Simulation summary

r²SCAN+D4 predicts that Mg2Au3Ag3 [Immm] has a DOS within ~0.2 eV of EF of 0.273 states/eV per atom.

PET-OMat-S (machine-learned potential) predicts that the (11-20) CoCu2 surface [P-6m2] (3.7 Å thick film) has a specific surface energy of 1.9 J/m^2.

r²SCAN+SOC gives a zinc dopant on a palladium site (ZnPd) in Ti6PdAu [Pm-3] (1/4 substitution) a substitution energy of 0.7 eV.

HSE06 hybrid DFT gives the (001) ScPd4As2 surface [P42/mnm] (8.0 Å thick film) a DOS within ~0.2 eV of EF of 0.474 states/eV per atom.

DFT (PBEsol) gives the (100) MgHf4N5 surface [I4/m] (10.6 Å thick film) an E_vac − EF of 2.5 eV.

DFT (PBEsol) gives Cu4Co2SiGeO10 [Cm] (remark: doubtful) a mean atomic volume of 11 Å³ per atom.

r2SCAN meta-GGA gives an atomically thin sheet of VPt2S4Te2 [C2/m] (1 monolayer) (remark: doubtful) a DOS within ~0.2 eV of EF of 0.155 states/eV per atom, a spin polarisation near the Fermi level of 70.71 % and a maximum site-projected spin moment of 1.361 Bohr magnetons.

r²SCAN+rVV10 gives a neutral native nitrogen interstitial (N_i) in thorium(IV) nitride (Th3N4) [R-3m] (28-atom supercell) a total spin magnetic moment of the cell of 1 Bohr magnetons and a maximum site-projected spin moment of 0.186 Bohr magnetons.

r2SCAN meta-GGA predicts that a (100) film of ScMnSi (about 8 Å thick (on the ordered crystal's own axes), with V for the outermost Mn) has a magnetic moment per atom of 0.9 μ_B/atom.

r2SCAN meta-GGA gives the (11-20) Sc4Au2AgGa surface [R-3m] (4.7 Å thick film) an average nearest-neighbor distance of 2.737 Å, a distance between the top and bottom atomic planes of the slab of 2.645 Å and a shortest interatomic distance d_min of 2.675 Å.

r²SCAN+D3(BJ) gives a neutral vacancy on the tellurium sublattice (VTe) (site 2 of 4) in Hf2ZrSe2Te4 [P3m1] (36-atom supercell) a DOS within ~0.4 eV of EF of 0.271 states/eV per atom.

r2SCAN meta-GGA predicts that Hf substituting for Al in NiAs-type AlAs [P63/mmc] (1 in 18) has a lattice parameter a of 3.762 Å, a c-axis lattice parameter of 5.973 Å, a mean dopant-site bond length (CN = 6) of 2.694 Å and a lattice volume change on a per-atom basis of 1.217 %.

SevenNet-l3i5 (machine-learned potential) predicts that a neutral Pt vacancy in Zr6PtPd [Pm-3] (32-atom cell, from the pure elements) has a formation enthalpy of 4.3 eV.

HSE06 hybrid DFT gives the (100) SrMg4Ga2 surface [Cmmm] (4.5 Å thick film) (remark: doubtful) a DOS within ~0.2 eV of EF of 0.464 states/eV per atom.

DFT-LDA predicts that a (0001) slab of cobalt(III) selenide (Co2Se3) [R-3c] (7.7 Å thick film) has a specific surface energy of 0.4 J/m^2.

DFT (PBEsol) predicts that a neutral Cu vacancy in Cu2In [Cmcm] (36-atom cell) has a DOS within ~0.4 eV of EF of 0.285 states/eV per atom.